{"compound": "Bi-substituted polar orthorhombic Hf0.5Zr0.5O2 with Bi on 18.8% of cation sites and 4.69% of the O sites vacant to compensate it", "system": "stress-free, one quasi-random Hf13Zr13Bi6O61 cell, lowest unconstrained path found for polarization reversal in 32 formula units", "method": "r2SCAN+rVV10", "saddle-point volume per cation site [Å³]": 35.35, "calculated band gap (at the transition state) [eV]": 2.82}